First-principles data

compound	system	method	remark	H(298 K) − ΣH(free reactants, 298 K) [kJ/mol]
an intermediate of the gas-phase reaction Ti(N(CH3)2)4 + Si(NH2)4 → Ti(N(CH3)2)3(NH2) + Si(NH2)3(N(CH3)2)	singlet, with both the old and the new bonds; second reactant: a molecular model of an amino group; surface modeled: silicon nitride	r²SCAN-D4//ωB97X-D3(BJ)	not checked against measurements	-3.9
reactant complex of the gas-phase ligand exchange Ti(N(CH3)2)4 + AlI3 → Ti(N(CH3)2)3I + Al(N(CH3)2)I2	calculated as a singlet	r²SCAN-D4//ωB97X-D3(BJ)	not checked against measurements	-162.2
pre-reaction complex of the gas-phase protolysis ScBr2I + HI → ScBrI2 + HBr	calculated as a singlet	ωB97M-V//ωB97X-D3(BJ)	not checked against measurements	-55.7
the reactant complex of the gas-phase protolysis Ru(NH2)2F3 + NH3 → Ru(NH2)3F2 + HF	doublet	PBE0-D3(BJ)//ωB97X-D3(BJ)	not checked against measurements	-55.6
precursor complex in the gas-phase ligand metathesis of NbH3F2 with BH3 giving NbH4F and BH2F	calculated as a singlet	ωB97M-V//ωB97X-D3(BJ)	not checked against measurements	-148.1
reactant complex of the gas-phase reaction MoCp2 + cyclo[NHSiH2NHSiH2] → MoH(cyclo[NSiH2NHSiH2])Cp2	triplet; second reactant: a molecular model of a silazane ring of two Si; surface modeled: silicon nitride	r²SCAN-D4//ωB97X-D3(BJ)	not checked against measurements; a structure keeps a stray imaginary mode	-20.6
reactant complex of the gas-phase ligand exchange TiHCpCl2 + AlH3 → TiH2CpCl + AlH2Cl	calculated as a singlet	PBE0-D3(BJ)//ωB97X-D3(BJ)	not checked against measurements	-122.0
product complex of the gas-phase ligand exchange MoOCl3 + Al(N(CH3)2)3 → MoO(N(CH3)2)Cl2 + Al(N(CH3)2)2Cl	spin multiplicity 2	PW6B95-D3(BJ)//ωB97X-D3(BJ)	not checked against measurements	-275.3
gas-phase reactant complex of RuOF4 + (CH3)2NNH2 -> RuO(CH3N(CH3)NH)F3 + HF (protolysis)	calculated as a singlet	ωB97M-V//ωB97X-D3(BJ)	not checked against measurements	-122.0
associated product pair Co(acac)I + SiH2IOC(CH3)(CHC(CH3)(O)) of the gas-phase ligand exchange between Co(acac)2 and SiH2I2	quartet; acac: acetylacetonate	PBE0-D3(BJ)//ωB97X-D3(BJ)	not checked against measurements	-85.7
complex formed between ZrF4 and GeH3 prior to the gas-phase abstraction yielding ZrF3 and GeH3F	spin multiplicity 2	ωB97M-V//ωB97X-D3(BJ)	not checked against measurements	-9.0
complex of WBr4I with AlBrI2 formed when WBr5 and AlI3 exchange ligands in the gas phase	spin multiplicity 2	PW6B95-D3(BJ)//ωB97X-D3(BJ)	not checked against measurements; strong spin-orbit coupling is left out	-117.4